We ran PBEsol+DMFT on Fe₂TlS₂ [I4/mmm] and found that its largest persistent d-electron local moment in the paramagnet is 0.218 μ_B, its highest instantaneous on-site magnetic moment of the d electrons is 1.817 μ_B and its quasi-particle mass in units of the bare band mass is 1.352.